Calculated properties

Task: estimate the DFT-r2SCAN result for RuAl (CsCl prototype), Σ5 (210)[001] symmetric tilt GB, Co on Al site (substituting for Al 2.1 Å from the boundary plane, one solute atom per 1.19 nm²) (remark: not checked against measurements).
Answer: energy of the segregated solute minus that of the solute on a substitutional site in bulk RuAl 0.01 eV